crystal & space group & method & electron band mass [m_e] \\
\hline
C$_4$H$_{14}$ClErO$_9$ & C2/c & r2SCAN+rVV10 & 8.80 \\
RbNi$_2$Se$_3$ & R$\bar{3}$m & r²SCAN & 0.40 \\